Calculated properties

We ran r²SCAN+rVV10 on the (310) BiIn4Te3 surface [Pm-3m] and found that its surface energy σ is 0.5 J/m².
We ran LDA on the (100) surface of FeSe2 [Pa-3] (no spin) and found that its surface energy σ is 1.3 J/m².
When the (001) KNaSb2Se4 surface [P-1] is calculated with r²SCAN+rVV10, the surface energy σ is 0.2 J/m².
We ran r2SCAN on the (311) Ag2HgSiO4 surface [Fmm2] (remark: perhaps lowered by a distortion) and found that its surface energy σ is 0.7 J/m².
When the (10-1) surface of NaGeNbO5 [Cc] is calculated with r²SCAN+rVV10, the surface energy σ is 1.3 J/m².
When the (100) surface of Sb2TeO8 [P21/c] is calculated with r2SCAN, the surface energy σ is 0.9 J/m².
We ran r2SCAN on the (110) Fe2Pd surface [Immm] and found that its surface energy σ is 1.9 J/m².
When the (101) CsKIn2Sb8 surface [C2] is calculated with r²SCAN+rVV10, the surface energy σ is 0.5 J/m².
When the (112) RhIr3O8 surface [Cmmm] is calculated with r2SCAN, the surface energy σ is 1.9 J/m².
We ran r²SCAN+rVV10 on the (110) Li2BaSiSe4 surface [I-42m] and found that its surface energy σ is 0.6 J/m².
When the (100) CuHgCdInS4 surface [I-4] is calculated with r²SCAN+rVV10, the surface energy σ is 0.8 J/m².
We ran r2SCAN on the (12-1) Zn2HfTiN4 surface [Pc] (remark: may be polar) and found that its surface energy σ is 1.5 J/m².